Computed values

PET-OMAD-S (machine-learned potential) predicts that HfZrSc2Ga4Sb4 (I4mm, #107) has a cell volume per atom of 21.1 Å3/atom.
DFT (PBEsol) predicts that BaPdSnSi2 (I4mm) has a cell volume per atom of 21.8 Å3/atom.
PET-OMAD-S (machine-learned potential) predicts that Sc2Ni2Ge (Immm) has a cell volume per atom of 15.4 Å3/atom.
PBE0-1/3 gives Zn3Cd2S2Te3 (Cm) a cell volume per atom of 27.1 Å3/atom.
r2SCAN meta-GGA predicts that WIn2SbO8 (Cmmm, #65) has a cell volume per atom of 12.3 Å3/atom.
DFT-LDA predicts that HfSSe (P3m1) (at 8 GPa) has a cell volume per atom of 19.3 Å3/atom.
HSE06 hybrid DFT predicts that Sc4Co (I4/m, #87) (-0.5% biaxial strain in the (100) plane) has a cell volume per atom of 20.9 Å3/atom.
HSE06 hybrid DFT gives CuAlSnSe4 (I-4, #82) (+2% biaxial strain in the (001) plane) a cell volume per atom of 25.9 Å3/atom.